DFT results

Crystal; Symmetry; Case; Functional; Remark; Result; measured
CsK4H5; C2/m; -0.5% biaxial strain in the (001) plane; LDA; -; "energy relative to the unstrained cell 0.109 meV/atom; mean in-plane stress, positive in tension -0.169 GPa"; -
VCuAu2; I-4m2; -; PBEsol; not the ground state; lowest optical phonon at the zone centre (negative if imaginary) 120.6 cm⁻¹; -
Zn4STe3; Pmm2, orthorhombic; -; PBEsol; -; volume 25.5 Å³/atom; -
AgYSSe; Cmm2, orthorhombic; -; r²SCAN; -; static dielectric constant 17.3; -
inverse Heusler GaNiMn2; F-43m, cubic; -; r2SCAN-L; -; theoretical band gap 0.00 eV; -
Ga4PAsSb2; Pmm2; -0.75% uniaxial strain along [010]; SevenNet-0+D3(BJ) (machine-learned potential); -; volume 24.6 Å³/atom; -
Cu3Au-type Ni3Mn; -; -0.8% (001) biaxial strain; LDA; -; theoretical band gap 0.00 eV; unstrained Ni3Mn (ordered fcc, Pm-3m): band gap 0 eV (metallic, no gap)
TiZrHf2N4; Pmm2, orthorhombic; -; PBEsol; -; phonon-limited resistivity at 300 K 18.2 μΩ cm; -
TiV4O8; C2/m, monoclinic; at the lattice parameters of Al4TiO8; HSE06; -; net magnetic moment 0.62 μB/atom; -
AlInGe2; P4/mmm, tetragonal; -; r²SCAN; -; "density 5.852 g/cm³; mean distance to the nearest neighbour 2.879 Å; lattice constant a 3.411 Å; lattice constant c 7.002 Å; mean distance from the Ge site to its 13 nearest neighbours 3.105 Å"; -
La3NOS2; C2/m, monoclinic; -; PBEsol; -; volume 22.3 Å³/atom; -
PbSnAu2Ag2O4; C2, monoclinic; -; PBEsol; -; lowest optical phonon at the zone centre (negative if imaginary) 25.99 cm⁻¹; -
InLiSe2; I41/amd, tetragonal; -; r²SCAN; -; formation energy -0.95 eV/atom; -
HfMo2O8; P-3m1; -3.6% biaxial strain in the (0001) plane, other dimensions held; vdW-DF2; -; "energy relative to the unstrained cell 25.58 meV/atom; mean in-plane stress, positive in tension -6.821 GPa"; -
MoV3Si2Ge2; Pmm2, orthorhombic; -; r²SCAN; -; phonon-limited resistivity at 300 K 32.1 μΩ cm; -
B4N2PAs; P3m1; at 6 GPa; HISS; doubtful; theoretical band gap 0.47 eV; -
Hg2Cs; Imma, orthorhombic; -; HSE06; doubtful: it relaxed to a cell whose proportions differ from the given one's by over 8%; theoretical band gap 0.00 eV; -
PtRh2Ru; I4/mmm, tetragonal; -; r²SCAN; -; "resistivity from phonons at 300 K (in the basal plane) 7.452 μΩ cm; resistivity from phonons at 300 K (along c) 11.04 μΩ cm; electron-phonon coupling constant λ 0.421; electrons' mean free path at 300 K 6.247 nm"; -
Fe2MgO3; Immm, orthorhombic; -; r²SCAN; -; volume 9.5 Å³/atom; -
Ga2MgGe; P4/mmm, tetragonal; -; OFR2; doubtful: it relaxed to a cell whose proportions differ from the given one's by over 8%; "density of states within about 0.2 eV of the Fermi level 0.408 states/eV per atom; mean Fermi velocity 10.01 10⁵ m/s"; -
Ag3Pd5; Cmmm, orthorhombic; uniaxial [010] strain of +1.6%, laterally clamped; EAM (force field); -; lowest optical phonon at the zone centre (negative if imaginary) 76.46 cm⁻¹; -
TlMgRbF4; I4mm, tetragonal; +1.2% (001) biaxial strain; PBEsol; without LO-TO splitting; highest zone-center phonon frequency 437 cm-1; -
Sn3S5Se; P31m; +1.5% biaxial strain in the (0001) plane, other dimensions held; HSE06+D3(BJ); without LO-TO splitting; highest zone-center phonon frequency 335 cm-1; -
LiSbO2; C2/c; -; r²SCAN; -; "density 4.162 g/cm³; mean distance to the nearest neighbour 1.981 Å; lattice constant a 6.963 Å; lattice constant b 9.184 Å; lattice constant c 5.261 Å; β of the conventional cell 130.3 °"; -
BiAlO3; C2/m, monoclinic; (001)-plane biaxial strain: +2%, cell clamped out of plane; HSE06; -; lowest optical phonon at the zone centre (negative if imaginary) 69.07 cm⁻¹; -
SnCd4GeO8; C2/m, monoclinic; +1.5% (010) biaxial strain; HSE06; -; volume 13.5 Å³/atom; -
Be4CdS4Se; R3m, rhombohedral; -; PBEsol; doubtful; mean electron effective mass 0.47 m_e; -
ZnNaAs; P-6m2, hexagonal; -; HSE06; doubtful: it includes the strain energy of another functional's geometry; formation energy -0.46 eV/atom; -
AlTi2LaC; P4/mmm, tetragonal; -; PET-MAD-S 1.6 (machine-learned potential); -; highest zone-centre vibration of the computed cell 511.5 cm⁻¹; -
Ga2AgCuO4; P2/m, monoclinic; -; LDA; -; volume 11.2 Å³/atom; -
Mn4ZrTa; F-43m, cubic; -; PBEsol; -; volume 13.3 Å³/atom; -
TaCs2OBr4Cl; I4mm, tetragonal; -; PBEsol; -; formation energy -1.79 eV/atom; -